Q: What does r2SCAN meta-GGA give for the recoil ejection of CuCl from the surface of (111) surface of copper, initially bare, with 18.2 chlorine atoms added per square nanometer (outward kick normal to the surface on all of CuCl including shared ligands, 1 Cu-Cu, 3 Cu-Cl, 2 Cl-Cu bonds to the surface, Cu 1.75 Å below the highest atom, A = 0.66 nm², T = 0 K)?
A: The length of its Cu-Cu bond to the surface (before the kick) is 3.06 Å, the mean d_Cu-Cl to the surface prior to the kick is 2.34 Å, the mean d_Cl-Cu to the surface prior to the kick is 2.36 Å, the length of the group's internal Cu-Cl bond before the kick is 2.28 Å, the pre-recoil total Bader charge of the fragment is 0.23 e and the Bader charge on the kicked Cu atom before the kick is 0.79 e.